DFT results

When Cu₅Ni (C2/m) (-2.25% equibiaxial strain in (001)) is calculated with EAM (force field), the volume is 11.4 Å³/atom.

We ran DFT (PBE) on AlCu₂Ag₂ (Immm) (+2.4% equibiaxial strain in (100)) and found that its volume is 15.3 Å³/atom.

We ran DFT-LDA on TiSi2C3 (I-4m2) and found that its volume is 11.0 Å³/atom.

When ordered CdS₀.₂₅Se₀.₂₅Te₀.₅ (Pm) (+1.2% equibiaxial strain in (001)) is calculated with DFT (PBEsol), the volume is 30.5 Å³/atom.